Calculated properties

According to PBE0-D3(BJ) on r²SCAN+rVV10 geometries, one HF molecule in amorphous Si44O66 (SiOₓ, x = 1.5) (at one cell's lowest site, centred 2.63 Å from the nearest atom of the undisturbed glass, closest contact H to O 1.70 Å) (remark: not checked against measurements; the glass is a bond-switching model) has a ΔE_sol (free gas → dissolved state, negative if exothermic) of -0.49 eV.

At the DD-PBE0 on HSE06 geometries level, gallium substituting for magnesium adjacent to gallium substituting for magnesium in MgO (Fm-3m) (charge +1, spin 1/2, about C2v symmetry, nucleus: Ga with 6 O at 2.03 to 2.04 Å, part of the defect, 3.07 Å from the atom with the most spin) (remark: this charge is never the stable one; the isotropic part lacks core polarization) shows a ⁶⁹Ga isotropic hyperfine coupling of 84.7 MHz and a dipolar hyperfine coupling T(⁶⁹Ga) (A∥ = A_iso + 2T) of -0.18 MHz.

According to LAK on r²SCAN geometries, an In atom (bonded to 6 O at 2.07 to 2.48 Å) (the lower in coupling of 2 such) in amorphous 10:1:1 indium-gallium-zinc oxide (defect-free, quenched sample 6) (remark: such values missed their lab check, which had only other elements; a learned potential made the glass) has a QCC C_Q for In-115 of 163 MHz.

According to LAK on r²SCAN geometries, InAlP2 (P-4m2) with Si on 12.5% of the In sites (1.4×10²¹ cm⁻³) (ordered alloy, periodic array of neutral dopants, at the undoped r2SCAN lattice, no spin-orbit coupling) (remark: the same calculation in HSE06 missed its lab check; the sampled k-points may miss some valleys) has an electron Drude effective mass of 0.495 m₀ and a bare plasma energy of 1.95 eV.

At the HSE06 ΔSCF on r²SCAN geometries level, a Ga atom (neighbours O at 1.86, 1.86, 1.88 and 2.04 Å; H at 1.77 Å; nearest metal Ga at 2.79 Å; 1.77 Å from the defect) at an O vacancy holding two H (charge +2; as one H on metal and a hydroxyl; the missing O was bonded to 2 Ga and 1 Zn; nearest metals Ga at 1.7 Å, Ga at 1.9 Å, Zn at 2.3 Å, Zn at 2.7 Å and Ga at 3.4 Å) in amorphous Ga-Zn oxide (Ga:Zn = 1:1) (remark: not checked against measurements; a learned potential made the glass; without the cell's charged background, about 0.2 eV higher per unit of positive charge) shows a Ga 2p BE shift vs. mean Ga BE of the defect-free film of 0.42 eV.

According to RPBE//rev-vdW-DF2, CH2CHCH* → CHCHCH* + H* on Ir(100) has an activation energy from the adsorbed reactant of 0.10 eV.

According to HSE06, Li on Ga's site next to interstitial Li in beta-Ga2O3 (C2/m) (charge 0, spin 1/2, on the Ga site with 4 O at a mean 1.84 Å, about C1 symmetry) (remark: a lower, rearranged state exists) has a total net spin on gallium atoms of -0.02 electrons, a total net spin on lithium atoms of 0.00 electrons and a total net spin on oxygen atoms of 1.02 electrons.

At the PBEsol level, the band of the bend of OH bonded to Si (mixed with the antisymmetric Si-O stretch of O bonded to two Si; the lower in wavenumber of 2 such; one mode per cell) at the reacting site before the step O-H* + O-SiMe2(NMe2)* → (O)2SiMe2* + HNMe2 (earlier: SiMe2(NMe2)2 binds at O-H and loses NMe2 as HNMe2) on OH-terminated amorphous SiO2 (4.1 OH nm⁻²) (1.5 nm² cell) (remark: not checked against measurements; one small patch, and a learned potential made the glass; rough, from few k-points) shows an IR intensity per cell summed over both in-plane directions of 67 km/mol.

At the DD-RSH-CAM level, gold substituting for aluminum in ordered In0.25Al0.75P (P-43m) (an ordered alloy) (remark: a charge may not be stable) shows a highest stable charge q of 2 e.

According to PBEsol, the band of the Zn-O stretch of O bonded to two Ga and two Zn (mixed with the Zn-C stretch of CH2 bonded to C and Zn; one mode per cell) at the reacting site after the step O-H* + ZnEt2 → O-ZnEt* + C2H6 on OH-terminated amorphous InGaZnO4 (6.9 OH nm⁻²) (1.2 nm² cell) (remark: not checked against measurements; one small patch, and a learned potential made the glass; the product may have lower forms) has an IR band intensity per simulation cell (electric field along the surface normal) of 2.1 km/mol.

At the r²SCAN-D4/SMD//B3LYP-D4 level, the aqueous cleavage of the Ge-O bond of Ge(GeH3)3-OH (a cluster model of germanium) by acid hydrolysis with H3O⁺ (3 further explicit waters, etchant at 1 mol/L, associative path) (remark: this method missed its lab check) shows a Gibbs free energy of association of the separated reactants into the reactant complex at 25 °C of 16.3 kJ mol⁻¹, a Gibbs energy of activation for TS1 measured from the separated reactants (Ge-O formation and H transfer, 25 °C) of 28.7 kJ mol⁻¹, a G_rel of the intermediate (adduct, 25 °C, separated reactants as reference) of 22.0 kJ mol⁻¹ and a Gibbs free energy change from the separated reactants to the product complex at 25 °C of 14.3 kJ mol⁻¹.

According to rev-vdW-DF2, the transition state for diffusion of F into the Rh(100) surface (1.7 F atoms/nm², between its most stable site on the surface and that 2.15 to 4.3 Å deep) (remark: the saddle leads to a state with a displaced host atom) has a lower frequency of the two F modes orthogonal to the reaction coordinate in a rigid host of 385 cm⁻¹ and a larger of the two fluorine normal-mode frequencies transverse to the reaction path with the host immobilized of 392 cm⁻¹.

According to DD-PBE0 on HSE06 geometries, tin substituting for hafnium adjacent to tin substituting for hafnium in monoclinic HfO2 (charge +1, spin 1/2, about C1 symmetry, nucleus: O with 2 Sn at 2.05 to 2.10 Å and 1 Hf at 2.10 Å, 2.7 Å from the atom with the most spin) (remark: the sign means little, as η is near 1) has a ¹⁷O quadrupole coupling constant of 3.44 MHz.

At the r²SCAN+rVV10 level, the band of the Si-N stretch of NH2 bonded to Si (2 modes per cell) at the reacting site after the step N-H* + SiMe3(NMe2) → N-SiMe3* + HNMe2 on Si(100)-2×1 saturated with one NH2 and one H per dimer (NH2 groups aligned on one side of the row) (1.2 nm² cell) (remark: not checked against measurements; the product may have lower forms) shows an IR band intensity per simulation cell (electric field along the surface normal) of 18 km/mol.

According to r²SCAN ΔSCF on r²SCAN+rVV10 geometries, a W atom (bonded to 4 N, and to Mo of the surface) of intact adsorbed W(NtBu)2(NMe2)2 on uncovered (110) face of molybdenum (coverage 0.65 per nm²) (remark: not checked against measurements; partly dissociated, with a bond stretched by over 18%; at best metastable, as a reacted form is lower; less sure for a transition metal in a compound) has a core-level W 4f7/2 binding-energy shift (relative to W bonded to 4 N in gaseous W(NtBu)2(NMe2)2, after adding the adsorbate-free surface's work function) of -1.58 eV, an initial-state part of the W 4f7/2 shift (relative to W bonded to 4 N in gaseous W(NtBu)2(NMe2)2, after adding the adsorbate-free surface's work function) of 1.08 eV and a final-state (screening) part of the W 4f7/2 shift (relative to W bonded to 4 N in gaseous W(NtBu)2(NMe2)2, after adding the adsorbate-free surface's work function) of -2.66 eV.

At the ωB97M-V/SMD//B3LYP-D4 level, the aqueous cleavage of the Si-B bond of SiF3-BH3⁻ (a cluster model of boron-doped silicon) by water (3 further explicit waters, in pure water, associative path) (remark: this method missed its lab check) shows a maximum Gibbs energy rise from the reactants or any minimum to a later transition state at 25 °C of 141.1 kJ mol⁻¹ and a lg(k/s⁻¹) per bond from Eyring theory in pure H2O at 25 °C of -11.9.

According to r²SCAN+rVV10//rev-vdW-DF2, the reaction Al(CH3CH(CH2)CH3)Cl* → AlCl* + CH3CH(CH2)CH3* on Al/Ru-terminated RuAl(110) (remark: the same calculation in rev-vdW-DF2 missed its lab check; the slab's lower magnetic state isn't used) has an activation energy from the adsorbed reactant of 0.24 eV.

At the PBEsol ΔSCF on r²SCAN geometries level, an O atom (bonded to 2 Si at 1.63 Å and 1 La at 2.71 Å; bonded to the added La; 4.5 Å into the amorphous SiO2 from the electrode's outer plane) at La on Si's site (3.0 Å into the amorphous SiO2 from the electrode's outer plane) in a stack of amorphous SiO2 sandwiched between W(110) electrodes with 1.8 additional O atoms/nm² (remark: atoms' shifts narrowly missed their lab check; one small model of the interface; the stack has a lower, rebuilt form; includes a wider rearrangement of the stack; atoms move off their sites) shows an O 1s core-level shift relative to the same atom in the defect-free structure of 0.73 eV, an initial-state component of the O 1s CLS vs. the same atom in the defect-free cell of 0.92 eV and a core-hole screening contribution to the O 1s shift with respect to the same atom in the absence of the defect of -0.19 eV.

According to rev-vdW-DF2, cyclo[CH(CH3)CH2N(CH3)2SiHO] adsorbed on Ni(111) has a d(Si_ads–Ni_surf), shortest of 2.19 Å, a d(H_ads–Ni_surf), shortest of 1.56 Å, a longest carbon-carbon bond length in the adsorbate of 1.53 Å, a longest carbon-nitrogen bond length in the adsorbate of 1.49 Å, a d_N–Si of the adsorbed species of 2.07 Å and a d_Si–H of the adsorbed species of 1.79 Å.

According to transition-state theory on PBEsol with r²SCAN+rVV10's prefactor, a single Sb adatom at an A step (with a square microfacet) of Re(0001) (remark: the same calculation in r2SCAN+rVV10 missed its lab check on barriers; only a scale, as the barrier is under 3 kT) has a k_terrace per path for hopping (T = 250 °C) of 1.4e+11 s⁻¹ and a k_terrace per path for hopping (T = 400 °C) of 2.3e+11 s⁻¹.

According to harmonic transition-state theory on r²SCAN+rVV10//rev-vdW-DF2, the reaction AlH2* + CuCl* → AlH2Cl* + Cu* on Al/Cu-terminated θ-CuAl2(101) (remark: the same calculation in rev-vdW-DF2 missed its lab check on barriers) has a log10 of the forward rate coefficient in s⁻¹ per surface site at 200 °C, for unit coverages of the reactants of 10.0, a log10 of the forward rate coefficient in s⁻¹ per surface site at 300 °C, for unit coverages of the reactants of 10.5, a log10 of the forward rate coefficient in s⁻¹ per surface site at 400 °C, for unit coverages of the reactants of 10.8 and a log10 k_b (s⁻¹ per site, unit coverages) at 300 °C of 9.3.

At the rev-vdW-DF2 level, a single Mg adatom on 4H-SiC(0001), with one H on each top Si atom (remark: the same calculation in r2SCAN+rVV10 missed its lab check on metal adatoms) shows an adatom adsorption energy, E_ads = E(slab+atom) − E(slab) − E(atom) of -0.125 eV.

According to HSE06 on r²SCAN geometries, an In atom (neighbours O at 2.18, 2.18, 2.19, 2.19, 2.21 and 2.27 Å; nearest metal Zn at 3.11 Å; 6.16 Å from the defect) at an O vacancy holding one H (charge 0; as H on metal; the missing O was bonded to 1 In and 3 Zn; nearest metals Zn at 1.9 Å, Zn at 2.2 Å, Zn at 2.2 Å, In at 2.7 Å and Zn at 3.1 Å) in amorphous indium zinc oxide with an atomic In:Zn ratio of 1:5 (remark: a learned potential made the glass; it may ionize in a larger cell; this form is never the stable one in HSE06) has a N_s↑ − N_s↓ in the atom's PAW sphere of 0.002 electrons, a spin-up minus spin-down p occupancy of the atom's PAW sphere of 0.001 electrons and a d contribution to the atomic spin moment inside the PAW sphere of 0.001 electrons.

According to TASK, H_i near the a-Y2O3/a-SiO2 interface (2.0 Å into the amorphous SiO2 from interface 1, bonded to 1 O at charge +1, bonded to 1 Si at charge -1) (remark: one site in one model; shallow levels aren't counted; includes a wider rearrangement of the stack) has a stable charge state at the a-Y2O3 VBM of 1 e and an equilibrium charge state at E_F = E_C in a-Y2O3 of -1 e.